DFT results

intermetallic SrScZn2Ga2 in P-3m1, No. 164 by r2SCAN → D(E_F) 0.38 per eV per atom
Ba2Zn7Ga in P-4m2 by r2SCAN → D(E_F) 0.66 per eV per atom
intermetallic LaZn2 in Imma, No. 74 by r2SCAN → D(E_F) 0.87 per eV per atom
Sc5Ru4Ga in P4/mmm by r2SCAN → D(E_F) 0.56 per eV per atom
Ca4CuZn in P4/mmm by r2SCAN → D(E_F) 0.74 per eV per atom
CaLaAu2 in Amm2 by r2SCAN → D(E_F) 0.72 per eV per atom
Sr2Ir3Zn9 in C2/c by r2SCAN → D(E_F) 0.43 per eV per atom
Sr3Pd16O32 in P-1 by r2SCAN → D(E_F) 0.28 per eV per atom